Compound  Space group  Method  Result
Ca₄Mg₃In₂ intermetallic  No. 164  r2SCAN  bare intraband plasma frequency ħω_p 3.37 eV; minimum unscreened ħω_p over polarizations 3.13 eV; lowest plasmon energy ħω_pl 10.31 eV; localised surface plasmon Q factor (−ε1/ε2) for 633 nm light 0.58; solar-weighted absorptance of an optically thick sample 35 %; visible light transmission (VLT) through a 10 nm film 34 %
Ca₂MgAu₂Ga₃ intermetallic  No. 8  r2SCAN  bare intraband plasma frequency ħω_p 4.33 eV; minimum unscreened ħω_p over polarizations 3.73 eV; lowest plasmon energy ħω_pl 12.38 eV; localised surface plasmon Q factor (−ε1/ε2) for 633 nm light 0.11; solar-weighted absorptance of an optically thick sample 39 %; visible light transmission (VLT) through a 10 nm film 23 %
Zr2Pd2AgAuIn2  P-4m2  r2SCAN  bare intraband plasma frequency ħω_p 4.30 eV; minimum unscreened ħω_p over polarizations 4.14 eV; lowest plasmon energy ħω_pl 12.65 eV; solar-weighted absorptance of an optically thick sample 48 %; visible light transmission (VLT) through a 10 nm film 36 %; width of the energy range where the principal components of Re ε differ in sign 0.00 eV
Mg₆In₅Bi intermetallic  No. 65  r2SCAN  bare intraband plasma frequency ħω_p 7.84 eV; minimum unscreened ħω_p over polarizations 7.17 eV; lowest plasmon energy ħω_pl 11.57 eV; localised surface plasmon Q factor (−ε1/ε2) for 633 nm light 1.1; solar-weighted absorptance of an optically thick sample 17 %; visible light transmission (VLT) through a 10 nm film 16 %
Ca₃Ni₂ intermetallic  No. 148  r2SCAN  bare intraband plasma frequency ħω_p 2.25 eV; minimum unscreened ħω_p over polarizations 1.95 eV; lowest plasmon energy ħω_pl 9.91 eV; localised surface plasmon Q factor (−ε1/ε2) for 633 nm light 0.26; solar-weighted absorptance of an optically thick sample 41 %; visible light transmission (VLT) through a 10 nm film 32 %
Sc3AuGe3  C2/m  r2SCAN  bare intraband plasma frequency ħω_p 2.26 eV; minimum unscreened ħω_p over polarizations 1.96 eV; lowest plasmon energy ħω_pl 15.42 eV; solar-weighted absorptance of an optically thick sample 48 %; visible light transmission (VLT) through a 10 nm film 25 %; width of the energy range where the principal components of Re ε differ in sign 0.00 eV
TbGa₆ intermetallic  No. 125  r2SCAN  bare intraband plasma frequency ħω_p 4.54 eV; minimum unscreened ħω_p over polarizations 2.80 eV; lowest plasmon energy ħω_pl 14.15 eV; localised surface plasmon Q factor (−ε1/ε2) for 633 nm light 0.01; solar-weighted absorptance of an optically thick sample 35 %; visible light transmission (VLT) through a 10 nm film 12 %
Mn2Au  I4/mmm  r2SCAN  bare intraband plasma frequency ħω_p 4.40 eV; minimum unscreened ħω_p over polarizations 2.12 eV; lowest plasmon energy ħω_pl 10.86 eV; solar-weighted absorptance of an optically thick sample 52 %; visible light transmission (VLT) through a 10 nm film 26 %; width of the energy range where the principal components of Re ε differ in sign 0.22 eV
TiGeSi  No. 63  r2SCAN  bare intraband plasma frequency ħω_p 3.05 eV; minimum unscreened ħω_p over polarizations 2.00 eV; lowest plasmon energy ħω_pl 18.75 eV; solar-weighted absorptance of an optically thick sample 47 %; visible light transmission (VLT) through a 10 nm film 18 %; width of the energy range where the principal components of Re ε differ in sign 0.00 eV
yttrium silver germanide (YAg₂Ge₂)  No. 139  r2SCAN  bare intraband plasma frequency ħω_p 4.33 eV; minimum unscreened ħω_p over polarizations 3.96 eV; lowest plasmon energy ħω_pl 14.45 eV; localised surface plasmon Q factor (−ε1/ε2) for 633 nm light 0.06; solar-weighted absorptance of an optically thick sample 45 %; visible light transmission (VLT) through a 10 nm film 32 %
SrNiSn  P4/nmm  r2SCAN  bare intraband plasma frequency ħω_p 3.68 eV; minimum unscreened ħω_p over polarizations 2.15 eV; lowest plasmon energy ħω_pl 11.76 eV; localised surface plasmon Q factor (−ε1/ε2) for 633 nm light 0.11; solar-weighted absorptance of an optically thick sample 50 %; visible light transmission (VLT) through a 10 nm film 42 %
cobalt beryllium silicide (Co₃Be₂Si)  No. 164  r2SCAN  bare intraband plasma frequency ħω_p 5.29 eV; minimum unscreened ħω_p over polarizations 5.18 eV; lowest plasmon energy ħω_pl 22.68 eV; solar-weighted absorptance of an optically thick sample 45 %; visible light transmission (VLT) through a 10 nm film 25 %; width of the energy range where the principal components of Re ε differ in sign 0.00 eV
LaZnGeF  No. 129  r2SCAN  bare intraband plasma frequency ħω_p 1.74 eV; minimum unscreened ħω_p over polarizations 0.45 eV; lowest plasmon energy ħω_pl 13.32 eV; solar-weighted absorptance of an optically thick sample 58 %; visible light transmission (VLT) through a 10 nm film 23 %; width of the energy range where the principal components of Re ε differ in sign 0.00 eV
Sc₃Cu₄Sn₂ intermetallic  No. 189  r2SCAN  bare intraband plasma frequency ħω_p 3.85 eV; minimum unscreened ħω_p over polarizations 3.48 eV; lowest plasmon energy ħω_pl 14.18 eV; localised surface plasmon Q factor (−ε1/ε2) for 633 nm light 0.00; solar-weighted absorptance of an optically thick sample 47 %; visible light transmission (VLT) through a 10 nm film 26 %
Ca₂YPt₉ intermetallic  No. 166  r2SCAN  bare intraband plasma frequency ħω_p 3.69 eV; minimum unscreened ħω_p over polarizations 2.85 eV; localised surface plasmon Q factor (−ε1/ε2) for 633 nm light 0.42; solar-weighted absorptance of an optically thick sample 35 %; visible light transmission (VLT) through a 10 nm film 22 %; width of the energy range where the principal components of Re ε differ in sign 0.00 eV
platinum gold indium telluride (PtAuInTe₃)  No. 63  r2SCAN+rVV10  bare intraband plasma frequency ħω_p 4.06 eV; minimum unscreened ħω_p over polarizations 3.54 eV; lowest plasmon energy ħω_pl 15.74 eV; localised surface plasmon Q factor (−ε1/ε2) for 633 nm light 0.36; solar-weighted absorptance of an optically thick sample 36 %; visible light transmission (VLT) through a 10 nm film 22 %
lanthanum phosphide (La₃P)  No. 62  r2SCAN+rVV10  bare intraband plasma frequency ħω_p 1.93 eV; lowest plasmon energy ħω_pl 11.08 eV; localised surface plasmon Q factor (−ε1/ε2) for 633 nm light 0.48; solar-weighted absorptance of an optically thick sample 38 %; visible light transmission (VLT) through a 10 nm film 31 %; width of the energy range where the principal components of Re ε differ in sign 0.00 eV
MgRu4Sn3  I4/mmm  r2SCAN  bare intraband plasma frequency ħω_p 5.61 eV; minimum unscreened ħω_p over polarizations 5.45 eV; lowest plasmon energy ħω_pl 19.08 eV; solar-weighted absorptance of an optically thick sample 48 %; visible light transmission (VLT) through a 10 nm film 26 %; width of the energy range where the principal components of Re ε differ in sign 0.00 eV
calcium palladium arsenide (CaPdAs)  No. 109  r2SCAN  bare intraband plasma frequency ħω_p 3.85 eV; minimum unscreened ħω_p over polarizations 3.49 eV; lowest plasmon energy ħω_pl 1.32 eV; transparency bandwidth above the plasmon resonance 0.00 eV; localised surface plasmon Q factor (−ε1/ε2) for 633 nm light 0.00; solar-weighted absorptance of an optically thick sample 51 %
WPd₆Cu₅ intermetallic  No. 65  r2SCAN  bare intraband plasma frequency ħω_p 3.63 eV; minimum unscreened ħω_p over polarizations 2.65 eV; localised surface plasmon Q factor (−ε1/ε2) for 633 nm light 0.24; solar-weighted absorptance of an optically thick sample 34 %; visible light transmission (VLT) through a 10 nm film 14 %; width of the energy range where the principal components of Re ε differ in sign 0.00 eV
ScTaRuRh  F-43m  r2SCAN  bare intraband plasma frequency ħω_p 4.49 eV; lowest plasmon energy ħω_pl 13.53 eV; solar-weighted absorptance of an optically thick sample 44 %; visible light transmission (VLT) through a 10 nm film 30 %; absorptive part ε2 of the interband dielectric function averaged from 800 to 2500 nm 32
Y4RhPd3  Pmm2  r2SCAN  bare intraband plasma frequency ħω_p 4.12 eV; minimum unscreened ħω_p over polarizations 2.95 eV; lowest plasmon energy ħω_pl 11.23 eV; localised surface plasmon Q factor (−ε1/ε2) for 633 nm light 0.08; solar-weighted absorptance of an optically thick sample 44 %; visible light transmission (VLT) through a 10 nm film 28 %
Sr₂NiPdGa₄ intermetallic  No. 38  r2SCAN  bare intraband plasma frequency ħω_p 3.97 eV; minimum unscreened ħω_p over polarizations 3.56 eV; lowest plasmon energy ħω_pl 12.54 eV; localised surface plasmon Q factor (−ε1/ε2) for 633 nm light 0.56; solar-weighted absorptance of an optically thick sample 40 %; visible light transmission (VLT) through a 10 nm film 42 %
ordered PdIn₀.₅Ga₀.₅  No. 4  r2SCAN  bare intraband plasma frequency ħω_p 4.88 eV; minimum unscreened ħω_p over polarizations 4.74 eV; lowest plasmon energy ħω_pl 12.55 eV; localised surface plasmon Q factor (−ε1/ε2) for 633 nm light 0.16; solar-weighted absorptance of an optically thick sample 39 %; visible light transmission (VLT) through a 10 nm film 21 %
Nb₁₂RhPt₃ intermetallic  No. 47  r2SCAN  bare intraband plasma frequency ħω_p 2.51 eV; minimum unscreened ħω_p over polarizations 2.41 eV; lowest plasmon energy ħω_pl 14.02 eV; localised surface plasmon Q factor (−ε1/ε2) for 633 nm light 0.14; solar-weighted absorptance of an optically thick sample 32 %; visible light transmission (VLT) through a 10 nm film 10 %
YAu8Ga2  C2/m  r2SCAN  bare intraband plasma frequency ħω_p 4.98 eV; minimum unscreened ħω_p over polarizations 3.72 eV; lowest plasmon energy ħω_pl 11.36 eV; localised surface plasmon Q factor (−ε1/ε2) for 633 nm light 0.60; solar-weighted absorptance of an optically thick sample 32 %; visible light transmission (VLT) through a 10 nm film 22 %
Sc2HfAuN  P4/mmm  r2SCAN  bare intraband plasma frequency ħω_p 2.48 eV; lowest plasmon energy ħω_pl 9.62 eV; solar-weighted absorptance of an optically thick sample 54 %; visible light transmission (VLT) through a 10 nm film 24 %; width of the energy range where the principal components of Re ε differ in sign 0.00 eV; absorptive part ε2 of the interband dielectric function averaged from 800 to 2500 nm 18
YZr2Ru  Immm  r2SCAN  bare intraband plasma frequency ħω_p 4.03 eV; minimum unscreened ħω_p over polarizations 3.94 eV; lowest plasmon energy ħω_pl 15.27 eV; solar-weighted absorptance of an optically thick sample 42 %; visible light transmission (VLT) through a 10 nm film 20 %; width of the energy range where the principal components of Re ε differ in sign 0.00 eV
MgTiNiIr intermetallic  No. 216  r2SCAN  bare intraband plasma frequency ħω_p 4.43 eV; lowest plasmon energy ħω_pl 15.07 eV; solar-weighted absorptance of an optically thick sample 45 %; visible light transmission (VLT) through a 10 nm film 27 %; absorptive part ε2 of the interband dielectric function averaged from 800 to 2500 nm 32
zirconium gallium antimonide (ZrGaSb)  No. 43  r2SCAN  bare intraband plasma frequency ħω_p 4.47 eV; minimum unscreened ħω_p over polarizations 4.36 eV; lowest plasmon energy ħω_pl 16.42 eV; solar-weighted absorptance of an optically thick sample 44 %; visible light transmission (VLT) through a 10 nm film 21 %; width of the energy range where the principal components of Re ε differ in sign 0.00 eV
Ti₆NbZn intermetallic  No. 123  r2SCAN  bare intraband plasma frequency ħω_p 3.75 eV; minimum unscreened ħω_p over polarizations 3.63 eV; lowest plasmon energy ħω_pl 17.10 eV; localised surface plasmon Q factor (−ε1/ε2) for 633 nm light 0.27; solar-weighted absorptance of an optically thick sample 39 %; visible light transmission (VLT) through a 10 nm film 27 %
Ca2Cu4GeSi  P-3m1  r2SCAN  bare intraband plasma frequency ħω_p 5.29 eV; minimum unscreened ħω_p over polarizations 3.32 eV; lowest plasmon energy ħω_pl 13.02 eV; localised surface plasmon Q factor (−ε1/ε2) for 633 nm light 0.54; solar-weighted absorptance of an optically thick sample 42 %; visible light transmission (VLT) through a 10 nm film 42 %